DFT-r2SCAN gives monoclinic Co<sub>2</sub>ZnGa<sub>4</sub>Ge [C2/m, #12] a volume of 15.2 Å³/atom.

r2SCAN+rVV10 predicts that KBeP [P4/nmm] has a calculated band gap of 1.55 eV.